Cd3SSeTe [Imm2], +1% biaxial strain in the (001) plane / DFT-PBE / theoretical E_gap 0.5 eV
rhombohedral BiAlO3 / DFT (LDA) / theoretical E_gap 2.7 eV
SnGeSi6 [Cm] / PBE0@PBE / theoretical E_gap 1.5 eV
AgInSn2 [P-6m2] / SCAN / theoretical E_gap 0.0 eV
MgCd2SeTe2 [P3m1] / GLLB-SC / theoretical E_gap 2.0 eV
HfTiV2O8 [Imm2] / PBE+rVV10L / theoretical E_gap 0.0 eV
SnSiO4 [Cmmm] / r2SCANh / theoretical E_gap 3.8 eV
zinc-blende BeSe, +4.5% shear strain between [110] and [001] / r2SCANh / theoretical E_gap 3.4 eV [expt.: unstrained BeSe (F-43m): band gap 4.0 eV]
Li2ZnOSe [P4/mmm] / PBE0 / theoretical E_gap 1.9 eV
Si3CGe2 [P3m1], -4.5% biaxial strain in the (0001) plane, other dimensions held / PW91 / theoretical E_gap 0.0 eV
Na2CaSnO4 [C2/m], -1.6% biaxial strain in the (010) plane / HSE06@PBE / theoretical E_gap 3.9 eV
CsO3Cl [Pmn21], +3% biaxial strain in the (100) plane / DFT-PBE / theoretical E_gap 5.4 eV
orthorhombic SrF2, +1.2% shear strain between [001] and [010] / DFT (LDA) / theoretical E_gap 6.6 eV
HfZr3Se8 [P-3m1], +1.6% biaxial strain in the (0001) plane / HSE06+D3(BJ)-ATM (remark: doubtful: the step to a band edge, which was taken from another method's bands, may not hold here) / theoretical E_gap 0.7 eV
InAl2P3 [R3], on the lattice of InGa2P3 / HSE06@PBE / theoretical E_gap 2.4 eV
WMo3S8 [Cm], +2% uniaxial strain along [010] / HSE06@PBE / theoretical E_gap 1.3 eV
GeSi7 [I-42m] / GW (G0W0@PBE) / theoretical E_gap 1.0 eV
HfSnO4 [P4/mmm] / WC / theoretical E_gap 0.8 eV
Rb2PtH6 [Fm-3m] / DFT-PBEsol / theoretical E_gap 3.9 eV
YCrO3 [Pnma], -1% biaxial strain in the (001) plane / WC (remark: not the ground state) / theoretical E_gap 1.0 eV
Rb2SnGeBr6 [P4/mmm], on the lattice of Rb2SnGeI6 / DFT-PBEsol / theoretical E_gap 0.7 eV
LuY2N3 [P-3m1] / WC / theoretical E_gap 0.0 eV
GaBSb2 [P-4m2], at 4 GPa / PW91 / theoretical E_gap 0.0 eV
TlSbSeTe [Pmm2], on the lattice of TlSbSTe / DFT (LDA) / theoretical E_gap 0.0 eV